First-principles data

According to Meep, on r2SCAN, Mn<sub>2</sub>ScO<sub>5</sub> (space group Cmcm, No. 63) has a contrast for dense lines and spaces on the mask of 99.7 % and a mask ΔBF between two pitches of 6.9 nm.
According to Meep, on r2SCAN, Sc<sub>3</sub>MgCu<sub>4</sub> (space group P4/mmm, No. 123) has a contrast for dense lines and spaces on the mask of 92.3 % and a mask ΔBF between two pitches of 11.8 nm.
According to Meep, on r2SCAN, TbCuSb2 (space group P4/nmm) has a contrast for dense lines and spaces on the mask of 92.4 % and a mask ΔBF between two pitches of 10.1 nm.
At the Meep, on r2SCAN+rVV10 level, Nd5AsTe4 (space group R-3m) shows a contrast for dense lines and spaces on the mask of 94.8 % and a mask ΔBF between two pitches of 7.1 nm.
According to Meep, on r2SCAN, PrGaC (space group C2/m, No. 12) has a contrast for dense lines and spaces on the mask of 95.4 % and a mask ΔBF between two pitches of 7.6 nm.
At the Meep, on r2SCAN with the gap of HSE06 level, Cs<sub>2</sub>OsO<sub>5</sub> (space group Fmm2, No. 42) shows a contrast for dense lines and spaces on the mask of 99.7 % and a mask ΔBF between two pitches of 17.3 nm.
According to Meep, on r2SCAN, face-centered cubic cobalt has a contrast for dense lines and spaces on the mask of 95.6 % and a mask ΔBF between two pitches of 9.4 nm.
At the Meep, on r2SCAN+rVV10 level, MgZrBi (space group P4/nmm, No. 129) shows a contrast for dense lines and spaces on the mask of 91.7 % and a mask ΔBF between two pitches of 14.1 nm.